[r²SCAN+rVV10] rock-salt BaSe (Fm-3m, #225): formation energy = -2.40 eV atom⁻¹ [measured: formation enthalpy -89 kcal/mol (298.15 K)]
[r²SCAN] ZrCu2Li2Se4 (C2/m, #12): shear modulus G = 20 GPa, elastic modulus = 52 GPa
[optB86b-vdW] CuZrSiAs (P4/nmm, #129): density = 6.65 g/cm³, decomposition energy ΔEd (compound minus competing phases) = -13 meV per atom, DOS at the Fermi level = 0.16 per eV per atom
[r²SCAN] RuTh2Si3 (Imm2, #44): formation energy = -0.81 eV atom⁻¹